Calculations on an O atom (bonded to 2 In and 1 Zn; to 2 In and 2 Zn without the defect; 2.31 Å from the defect) at an O vacancy (charge +2; the missing O was bonded to 2 In and 1 Ga; nearest metals In at 2.1 Å, In at 2.3 Å, Ga at 2.7 Å, Ga at 3.3 Å and Ga at 3.9 Å) in amorphous InGaZnO4 with a low mass density of 4.75 g cm⁻³ with DFT (r2SCAN) (remark: not checked against measurements; a learned potential made the glass; without the cell's charged background, about 0.2 eV higher per unit of positive charge; with the core hole its sign may differ) yield an initial-state O 1s binding-energy shift (relative to its element's mean in the defect-free film) of -0.14 eV and an initial-state O 1s binding-energy shift (relative to the same atom without the defect) of 0.15 eV.